Mo3Hf2Si4 (space group P2_1/c, no. 14), (0 1 0)-oriented surface, 13.4 Å film by r²SCAN+SOC (remark: doubtful: it includes the strain energy of another functional's geometry) => surface energy γ 2.4 J m⁻²
AuCsSe2S (space group C2/c, no. 15), (0 0 1)-oriented surface, 10.6 Å film by PBEsol => surface energy γ 0.1 J m⁻²
BiSrK (space group P6_3/mmc, no. 194), (10-10)-oriented surface, 15.3 Å film by HSE06 (remark: doubtful: it includes the strain energy of another functional's geometry) => surface energy γ 0.8 J m⁻²
Zn4HgS3Se2 (space group Imm2, no. 44), (1 0 0)-oriented surface, 5.9 Å film by HISS (remark: doubtful: it includes the strain energy of another functional's geometry) => surface energy γ 0.5 J m⁻²
AlGa2B2As5 (space group R3m, no. 160), (11-20)-oriented surface, 5.6 Å film by PBEsol (remark: doubtful: the cell isn't fully relaxed) => surface energy γ 0.6 J m⁻²
Al2BP2As (space group I-4m2, no. 119), (1 0 0)-oriented surface, 5.5 Å film by HSE06 (remark: doubtful: it includes the strain energy of another functional's geometry) => surface energy γ 1.0 J m⁻²
Al2AgZr2 (space group P4/mbm, no. 127), (1 0 0)-oriented surface, 16.6 Å film by r2SCAN => surface energy γ 1.9 J m⁻²
Sn2TaTi3 (space group P-3m1, no. 164), (10-10)-oriented surface, 4.0 Å film by r²SCAN+SOC (remark: doubtful: it includes the strain energy of another functional's geometry) => surface energy γ 1.8 J m⁻²